First-principles data

- α-cristobalite SiO2(101) with 4.9 single silanols per nm², band of the bend of CH bonded to two C and Hf (the 6th highest in wavenumber of 6 such; 6 modes per cell) at the reacting site before the step O-Hf(C5H5)2Cl* + H2O → O-Hf(C5H5)2(OH)* + HCl (earlier: HfCp2Cl2 binds at O-H and loses Cl as HCl), 1.6 nm² cell: rev-vdW-DF2 (remark: not checked against measurements) integrated IR absorption intensity per cell, polarised along the surface normal 41 km/mol